Calculated properties

crystal  space group  system  theory  max. displacement of host atoms [Å]
Ca2PtAuN  P4/mmm  neutral nitrogen vacancy, 30-atom cell  r²SCAN  0.358
ZrMnZn4  F-43m  neutral interstitial oxygen atom, 24-atom cell  r²SCAN  0.383
InCdGaF6  P312  neutral interstitial hydrogen atom, 27-atom cell  r²SCAN  0.868
Ca2Cu2AsSb  P-6m2  neutral arsenic self-interstitial, 24-atom cell  r²SCAN  1.230
Mg2Pb2Se3Te  P1  neutral selenium self-interstitial, 32-atom cell  r²SCAN  1.154
GaAlS3  R32  neutral aluminum self-interstitial, 70-atom cell  r²SCAN  0.540
GaAlAs2  Pm  neutral gallium self-interstitial, 48-atom cell  r²SCAN  0.242
SrAsH  R3m  neutral H interstitial, 36-atom cell  r²SCAN  0.238
HfTiI6  P-31m  neutral interstitial argon atom, 24-atom cell  r²SCAN+rVV10  0.357
HfPd2Ag  P4/mmm  neutral H interstitial, 32-atom cell  r²SCAN  0.122
InGa5Al2P8  Pm  neutral interstitial hydrogen atom, 32-atom cell  r²SCAN  0.696
La3Pt4Ge4  Immm  neutral germanium self-interstitial, 33-atom cell  r²SCAN  1.173